DFT results

Compound, Case, Theory, Remark, Mean energy of the Pb s level in the conduction band (above the valence band edge) [eV], Bottom of the Pb s level in the conduction band (above the valence band edge) [eV], Top of the Pb s level in the conduction band (above the valence band edge) [eV], Filling of the Pb s level in the conduction band [%], Share on Pb of the Pb s level in the conduction band [%]
"cubic SiC (3C, F-43m) with 3.12% of the silicon atoms replaced by lead (1.5×10²¹ cm⁻³)", "periodic array of neutral dopants, at the undoped r2SCAN lattice, no spin-orbit coupling", HSE06 on r²SCAN geometries, not checked against measurements, 5.13, 5.13, 5.13, 0.0, 27